First-principles data

compound  space group  case  functional  remark  substitution energy [eV]
Sr5Cu2O8  I4/mmm, no. 139  Ca_Sr center (site 2 of 2), substituted fraction x = 1/15  PBEsol  -  -0.22
NbSnS2Se2  P-3m1, no. 164  Bi_Sn center, substituted fraction x = 1/4  optB88-vdW  doubtful: it includes the strain energy of another functional's geometry  0.97
Cu2CdSiS2Se2  Fmm2  I substituting for Se, 1 in 8  HSE06  -  2.32
Hf2MnIr  Fm-3m  Co substituting for Ir, 1 in 8  r2SCAN  doubtful: it includes the strain energy of another functional's geometry  1.69
Pt2CuS4  P2/m, no. 10  Pd_Cu center, substituted fraction x = 1/4  r2SCAN+D3(BJ)  -  0.61
NbVMnSe4  P1, no. 1  Cl_Se center (next to 1 Mn, 1 Nb and 2 V), substituted fraction x = 1/16  r2SCAN  doubtful: the cells may differ in a second way, such as a distortion that only some of them made, so their differences needn't come from the stated change  -0.53
Sr2IrCuO6  I4/m, no. 87  Cd_Cu center, substituted fraction x = 1/5  r2SCAN  not the ground state  -0.60
TaNbCAs  P-6m2, no. 187  Si_As center (next to 6 Nb), substituted fraction x = 1/8  r2SCAN+rVV10  -  0.59
Y3CuSiS7  P63, no. 173  Sb_S center (site 2 of 3), substituted fraction x = 1/14  PBEsol  doubtful  3.68
Ru2NiB2  P4/mbm, no. 127  Cu_Ru center, substituted fraction x = 1/16  HSE06  doubtful: it includes the strain energy of another functional's geometry  0.69
Sr2InNbO6  P21/c  Zr substituting for Nb, 1 in 4  SOGGA  doubtful: it includes the strain energy of another functional's geometry  1.07
Pb4Se3Te  P4/mmm, no. 123  Bi_Te center, substituted fraction x = 1/4  MS1  doubtful: it includes the strain energy of another functional's geometry  1.41
Ti12AgZn3  P4/mmm, no. 123  Li_Zn center (site 1 of 2), substituted fraction x = 1/6  r2SCAN  -  1.93
HfZr3TiN5  I4mm, no. 107  S_N center (next to 4 Hf and 2 Zr), substituted fraction x = 1/25  r2SCAN  doubtful: two programs disagree under PBEsol  2.77
Ta3CN2  P-6m2  Si substituting for C, 1 in 8  LDA  doubtful: it includes the strain energy of another functional's geometry  3.61
InGaAsSb  Pmn21  Al substituting for Ga, 1 in 8  vdW-DF2  -  -0.52
Ga3Al2As3Sb2  C2  Ge substituting for As (next to 4 Al), 1 in 9  r2SCAN+D3(BJ)-ATM+SOC  doubtful: it includes the strain energy of another functional's geometry  1.69
In3GaO6  R-3, no. 148  Zn_Ga center (site 2 of 2), substituted fraction x = 1/4  LDA  -  3.08
Sr2NiGe  R3m  Si substituting for Ge, 1 in 7  HSE06  -  0.17
CaYAgIn  F-43m  Pb substituting for In, 1 in 8  r2SCAN  -  -0.42
Sc2In3AlN6  P31m  Si substituting for N (next to 3 In and 1 Sc), 1 in 18  PET-OMat-S+D3(BJ) (machine-learned potential)  -  4.26
InAl2As3  P1, no. 1  P_As center (site 6 of 6), substituted fraction x = 1/12  HSE06  doubtful: it includes the strain energy of another functional's geometry  -0.07
diamond cubic Sn  -  Pd_Sn center, substituted fraction x = 1/32  TM  doubtful: it includes the strain energy of another functional's geometry  0.86
Be17Hf2  R-3m  Zr substituting for Hf, 1 in 4  rVV10  -  -0.11